Computed values

Crystal, Space group, Case, Functional, Total spin-up minus spin-down population of the Ag atoms [electrons], Total spin-up minus spin-down population of the C atoms [electrons], Total spin-up minus spin-down population of the Si atoms [electrons]
4H-silicon carbide, P6_3mc, "substitutional Ag on the Si site (Ag_Si), 4H structure, defect charge -2, electron spin 1/2, hexagonal silicon lattice position, roughly C1 symmetry", DFT-HSE06, 0.20, 0.74, 0.06